Task: estimate the r²SCAN result for VSc4Zr2Te2 [Amm2].
Answer: mean distance from Sc to its 2 nearest neighbours 2.965 Å